Formula, Case, Functional, Remark, "Hirshfeld spin population of W, N↑ − N↓ [μB]", net spin magnetization [μB]
"one W atom on free-standing pristine graphene, at 6% biaxial tension", at the transition state for passing through, r2SCAN+rVV10, the spin state depends on the k-mesh, 1.17, 2